trigonal Mn2RhTe6 (P-31m) / r2SCAN+rVV10 / ρ: 6.99 g/cm3 / ΔE vs. competing phases: 24 meV atom⁻¹ / cohesive energy per atom: 3.47 eV atom⁻¹ / density of states at the Fermi level: 0.25 per eV per atom
Cu2PF (P-1) / r2SCAN+rVV10 / ρ: 5.58 g/cm3 / ΔE vs. competing phases: 98 meV atom⁻¹ / cohesive energy per atom: 3.99 eV atom⁻¹ / density of states at the Fermi level: 0.25 per eV per atom
trigonal SrSc3As3 (P3m1) / DFT-r2SCAN / ρ: 4.28 g/cm3 / ΔE vs. competing phases: 107 meV atom⁻¹ / cohesive energy per atom: 4.52 eV atom⁻¹ / density of states at the Fermi level: 0.25 per eV per atom
trigonal ZnSnSb2 (P3m1) / r2SCAN+rVV10 / ρ: 6.29 g/cm3 / ΔE vs. competing phases: 174 meV atom⁻¹ / cohesive energy per atom: 2.59 eV atom⁻¹ / density of states at the Fermi level: 0.44 per eV per atom [experimental value: ZnSnSb2 (sphalerite, F-43m): density = 5.67 g/cm³]